Simulation summary

Sn hopping along the Cu/TiN coincidence interface (Cu(111) ∥ TiN(111), Ti-terminated) (4:3 supercell match, relative rotation 30°, with the strain (-2.4% and -2.4%) applied to TiN) was studied in RPBE (remark: the same calculation in r2SCAN missed its lab check; an idealized interface), where its migration energy of the Sn–vacancy pair on Cu sites along [-101] equals 0.88 eV and its migration energy of the Sn–vacancy pair on Cu sites along [1-21] equals 0.88 eV.